Calculated properties

We ran DFT-PBEsol on Mg3BN3 (space group P4/mmm) and found that its polycrystalline shear wave velocity is 4.292 km/s and its Debye temperature Θ_D from the average sound velocity is 649.9 K.

When Tl3H2F (space group I4/mmm) is calculated with SevenNet-0 (machine-learned potential), the volume is 23.8 Å³/atom.

We ran DFT (LDA) on SrAg2GaGe (space group I4mm) and found that its lowest q = 0 optical phonon frequency ν_opt (minus sign if imaginary) is 53.93 cm-1.

We ran GW (G0W0 from r2SCAN) on ScCuOS (space group R-3m) and found that its theoretical minimum direct band gap is 2.437 eV.

We ran optB88-vdW on MgInZr8Ag2 (space group I4/mmm) (remark: doubtful: it includes the strain energy of another functional's geometry) and found that its heat of formation is -0.11 eV per atom.

We ran DFT-PBEsol on RbMgZnBO3Br2 (space group R3) (on the lattice of KMgZnBO3Br2) and found that its lowest q = 0 optical phonon frequency ν_opt (minus sign if imaginary) is 28.72 cm-1.

We ran SevenNet-l3i5 (machine-learned potential) on La3Al4Ge2 (space group P-62m) and found that its lowest q = 0 optical phonon frequency ν_opt (minus sign if imaginary) is 65.57 cm-1.

When TaNbZn2 (space group P4/mmm) is calculated with DFT-PBEsol (remark: doubtful), the average Fermi velocity is 5.644 10⁵ m/s.

We ran DFT-PBEsol on ScNbSn (space group P4/nmm) (remark: doubtful: the cell is unstable against strain in DFT) and found that its stiffness matrix element C11 is 86.98 GPa, its stiffness matrix element C12 is 146.6 GPa, its stiffness matrix element C13 is 72.98 GPa, its stiffness matrix element C33 is 198.6 GPa and its stiffness matrix element C44 is 39.94 GPa.

When TiMo4 (space group R-3m) is calculated with rVV10, the electronic DOS in a window of about ±0.2 eV centered on the Fermi energy is 0.538 states/eV per atom.

We ran PBEsol+U on BaPdO3 (space group P6_3/mmc) and found that its relative permittivity ε_r (electronic contribution, averaged over directions) is 5.777 and its static refractive index n(0) averaged over directions is 2.404.

We ran SCAN+rVV10 on ZrTaAlC (space group P-3m1) and found that its volume is 15.5 Å³/atom.